First-principles data

Crystal; Symmetry; Method; Bulk modulus K [GPa]
CoCuSn6; R-3; PBEsol; 69